When TiZn4 (R-3m) is calculated with r2SCAN, the magnetic moment per atom is 0.00 μB/atom.